Computed values

1. ScInS3 [P21/m], sheet, 1 layer: r2SCAN+rVV10 mean electron mass 0.69 m_e
2. Cd3LiO4Rb [Cm]: GAM mean electron mass 0.25 m_e
3. PdSeICl [P-1]: SCAN+rVV10 mean electron mass 0.59 m_e
4. K2TeBr4I2 [C2/m]: r2SCAN+SOC (remark: doubtful) mean electron mass 0.81 m_e
5. AuI [C2/m]: DFT-LDA (remark: doubtful) mean electron mass 0.35 m_e
6. CdMg3Se3Te3Zn2 [Cm]: HSE06 hybrid DFT mean electron mass 0.16 m_e
7. C3N4Si [Pm]: vdW-DF3-opt1 mean electron mass 0.76 m_e
8. F6Mn2Sr [P-31m]: optB88-vdW mean electron mass 0.53 m_e
9. CaCs2I4 [I4/mmm]: HISS mean electron mass 0.35 m_e
10. AgAuIn2Mg2Te6 [P1]: r2SCAN meta-GGA mean electron mass 0.09 m_e
11. FeNb2NiSn2 [I-42d]: r2SCAN meta-GGA mean electron mass 0.82 m_e
12. GaN4PZn2 [Pmn21]: MGGAC mean electron mass 0.30 m_e
13. Ag2GeMgO4 [I-4]: TASK mean electron mass 0.36 m_e
14. Br6MgRbSb [P312]: HSEsol (remark: doubtful) mean electron mass 0.96 m_e
15. AuBa2BrO2 [R-3m]: r2SCAN meta-GGA mean electron mass 0.65 m_e
16. Ge2SSe7SiSn [P1]: LAK mean electron mass 1.32 m_e
17. CaRb2S4Zn2 [C2/m]: GGA-PBEsol mean electron mass 0.27 m_e
18. Bi2S3Sb2Se3 [Pmc21], freestanding sheet, 2 ML: r2SCAN+D3(BJ)+SOC mean electron mass 0.38 m_e
19. At4MgSn [C2/m]: r2SCAN+D3(BJ) mean electron mass 0.28 m_e
20. CsMgTe2Tl [C2/m]: EV93 mean electron mass 0.67 m_e
21. Ta2RuNiSi2 [R3m]: optB86b-vdW mean electron mass 0.24 m_e
22. O4SeTe [Pmc21]: mTASK mean electron mass 0.90 m_e
23. Ag4S6SeTe [P1]: MS1 mean electron mass 0.51 m_e
24. Tl2HfSe3 [P21/m], sheet, 1 layer: rVV10 mean electron mass 0.56 m_e
25. AsCa2H2PZn2 [Cm]: r2SCAN meta-GGA (remark: doubtful) mean electron mass 0.41 m_e
26. KLiO4Se [Imm2]: r2SCAN meta-GGA mean electron mass 0.63 m_e
27. Ca3OSi [Imma]: HSE06 hybrid DFT mean electron mass 0.11 m_e
28. Hf2S5SeZr [Cm]: DFT-LDA (remark: doubtful) mean electron mass 0.56 m_e
29. Cd5SSeTe3 [Cm]: r2SCAN+SOC mean electron mass 0.09 m_e
30. GaI4Y [C2/m], freestanding sheet, 2 ML: r2SCAN+rVV10 (remark: doubtful: the result may have an error that comes from the set-up or the analysis) mean electron mass 0.69 m_e
31. Bi5S9Sb [Cm]: r2SCAN+D3(BJ) mean electron mass 0.23 m_e
32. C2MgN4Zn [P2/m]: r2SCAN meta-GGA mean electron mass 0.59 m_e